{"formula": "isolated W atom adsorbed at the B-type ledge of Rh(111) (triangular microfacet geometry)", "xc": "r²SCAN+rVV10", "remark": "the adatom is metastable, as it's lower once it enters or rearranges the surface; the slab's magnetism may be an artefact", "step attachment energy at the ascending step edge, relative to the terrace (negative if bound to the step) [eV]": -1.132}
{"formula": "isolated Ir atom adsorbed at the B-type ledge of Cu(111) (triangular microfacet geometry)", "xc": "PBEsol", "remark": "the adatom is metastable, as it's lower once it enters or rearranges the surface", "step attachment energy at the ascending step edge, relative to the terrace (negative if bound to the step) [eV]": -1.275}